Calculated properties

HSE06 hybrid DFT predicts that the Ca$_{2}$CuFeO$_{3}$S(100) surface (space group No. 129) (slab thickness = 3.7 Å) (remark: doubtful: the run may have ended in a false, metastable or unconverged electronic or spin state) has a density of states within about 0.2 eV of the Fermi energy of 0.154 states/eV per atom and a spin polarization ratio near the Fermi energy of -68.39 %. r2SCAN meta-GGA gives the B$_\text{C}$ defect (next to 1 Mo and 1 W) in La$_{2}$WMoC$_{3}$ (space group No. 8) (with 6.67% boron) a density of states within about 0.4 eV of the Fermi energy of 0.474 states/eV per atom. optB88-vdW gives the Bi$_\text{Mg}$ defect in huanzalaite (magnesium tungsten oxide) (1 out of 4) a M$_{tot}$ per cell of 0.994 μB and a largest on-site spin moment of 0.312 μB. LAK predicts that Bi substituting for S in CsHS (space group I4/m) (1 in 8) has a M$_{tot}$ per cell of 1 μB and a largest on-site spin moment of 0.562 μB. DFT (PBEsol) gives the Pt$_\text{Au}$ defect in NiAu$_{2}$ (space group No. 139) (1 out of 18) (remark: doubtful) a spin polarization ratio near the Fermi energy of -7.03 % and a M$_{tot}$ per cell of 0.616 μB. DFT-LDA predicts that a potassium substitutional on titanium (15-fold site) in Sn3 Ti5 (space group P6$_{3}$/mcm, No. 193) (1 out of 20) (remark: doubtful: it includes the strain energy of another functional's geometry) has a substitutional energy of 2.88 eV. r2SCAN meta-GGA predicts that Ni substituting for Co in FeCo2Ga (space group Fm-3m) (1 in 16) has a density of states within about 0.4 eV of the Fermi energy of 0.371 states/eV per atom, a spin polarization ratio near the Fermi energy of -5.61 %, a M$_{tot}$ per cell of 41.5 μB and a largest on-site spin moment of 2.995 μB. optB88-vdW gives the GaAl$_{5}$(11$\bar{2}$0) surface (space group No. 187) (slab thickness = 7.1 Å) (remark: doubtful: it includes the strain energy of another functional's geometry) a surface energy per unit area of 0.89 J m-2. vdW-DF2 predicts that the Ag$_{2}$Te$_{2}$Se(100) surface (space group No. 12) (slab thickness = 10.4 Å) (remark: doubtful: it includes the strain energy of another functional's geometry) has a surface energy per unit area of 0.36 J m-2. r2SCAN meta-GGA gives the YPdBC(100) surface (space group No. 129) (slab thickness = 7.4 Å) a density of states within about 0.2 eV of the Fermi energy of 0.249 states/eV per atom. vdW-DF-cx gives a (11$\bar{2}$0)-oriented film of TaTiSi$_{2}$ (approx. thickness: 7 Å, orientation: {110} (parent cubic basis), substitution: Ge for outermost Si) a total magnetic moment per atom of 0.05 μB/atom. r2SCAN+rVV10 predicts that the neutral Pd$_\text{Nb}$ defect in NbCr$_{2}$Pd$_{9}$ (space group No. 123) (calculated in a cell of 48 atoms) has a density of states within about 0.4 eV of the Fermi energy of 0.966 states/eV per atom, a spin polarization ratio near the Fermi energy of 37.27 %, a M$_{tot}$ per cell of 25.38 μB and a largest on-site spin moment of 3.496 μB. r2SCAN+D3(BJ) predicts that MgCd2Zn3S6 (space group Cm) has a calculated width of the largest electronic gap close to E$_{F}$ of 2.406 eV and a calculated energy of the lowest unoccupied state relative to the highest occupied state of 2.406 eV. B3LYP predicts that ZrSnS$_{2}$Se$_{2}$ (space group No. 9) has a calculated width of the largest electronic gap close to E$_{F}$ of 1.135 eV and a calculated energy of the lowest unoccupied state relative to the highest occupied state of 1.135 eV. HSE06 hybrid DFT gives the (100) surface of Ga2AlAs3 (space group C2) (18.0 Å film) a conduction band minimum below the vacuum level of 3.93 eV. r2SCAN+rVV10 gives the neutral Vac$_\text{Pd}$ defect in Y$_{5}$Rh$_{2}$Pd (space group No. 69) (32-atom supercell, referenced to the pure elements) a formation energy E$_{f}$ of 2.66 eV.